Calculated properties

When orthorhombic ordered Ta0.5Nb0.5O2 (Pmn2_1) (pressurized to 20 GPa) is calculated with r²SCAN, the d_max from Ta to its first coordination shell is 2.031 angstrom and the relative volume change is -8.850 %. When In6TaVO8 (Pmm2) (-1.6% biaxial strain in the (001) plane) is calculated with HSE06, the d_max from Ta to its first coordination shell is 1.863 angstrom and the relative change in the (001) interplanar spacing is 2.174 %. We ran r²SCAN on triclinic Nb7Ta4 (P-1) (pressurized to 6 GPa) and found that its d_max from Ta to its first coordination shell is 2.859 angstrom and its relative volume change is -3.008 %. We ran r²SCAN on orthorhombic Mo6Nb5Ta (Immm) (under biaxial strain of -1.5% in the (100) plane) and found that its d_max from Ta to its first coordination shell is 2.809 angstrom and its relative change in the (100) interplanar spacing is 1.730 %. We ran HSE06 on monoclinic Ta2BaSe2S4 (Cm) (pressurized to 2 GPa) and found that its d_max from Ta to its first coordination shell is 2.821 angstrom and its relative volume change is -4.291 %. When Ta2Se5 (Pmmn) is calculated with HSE06+D3, the d_max from Ta to its first coordination shell is 2.646 angstrom. We ran r²SCAN on orthorhombic Al3TaTi2 (Cmmm) and found that its d_max from Ta to its first coordination shell is 2.855 angstrom. We ran r²SCAN on orthorhombic TaB (Cmcm) (under biaxial strain of +1% in the (001) plane) and found that its d_max from Ta to its first coordination shell is 2.597 angstrom and its relative change in the (001) interplanar spacing is -0.555 %. We ran r²SCAN on Ta3Pd (Cmmm) (at 4 GPa) and found that its d_max from Ta to its first coordination shell is 3.447 angstrom and its relative volume change is -1.844 %. We ran r²SCAN on orthorhombic ordered Ta1.5Nb1.5W (Imm2) (pressurized to 8 GPa) and found that its d_max from Ta to its first coordination shell is 3.291 angstrom and its relative volume change is -3.404 %. When monoclinic MoWTaS6 (Cm) (under biaxial strain of -2% in the (001) plane) is calculated with r2SCAN+D3(BJ), the d_max from Ta to its first coordination shell is 2.458 angstrom and the relative change in the (001) interplanar spacing is 0.575 %. When orthorhombic TaLaO4 (Pbca) (under biaxial strain of -2.4% in the (001) plane) is calculated with HSE06, the d_max from Ta to its first coordination shell is 2.024 angstrom and the relative change in the (001) interplanar spacing is 2.625 %. When monoclinic TaAs2 (C2/m) (under biaxial strain of +2% in the (001) plane) is calculated with r²SCAN, the d_max from Ta to its first coordination shell is 3.490 angstrom and the relative change in the (001) interplanar spacing is -1.067 %. We ran HSE06 on BaTa2S6 (C2/m) (+1% biaxial strain in the (100) plane) and found that its d_max from Ta to its first coordination shell is 2.679 angstrom and its relative change in the (100) interplanar spacing is -0.697 %. We ran r²SCAN on monoclinic Nb4TaHfB8 (C2/m) (under biaxial strain of +2.25% in the (001) plane) and found that its d_max from Ta to its first coordination shell is 2.530 angstrom and its relative change in the (001) interplanar spacing is -0.829 %. When monoclinic PtTaSe4 (P2/m) (pressurized to 1 GPa) is calculated with r2SCAN+D3(BJ), the d_max from Ta to its first coordination shell is 2.598 angstrom and the relative volume change is -2.741 %.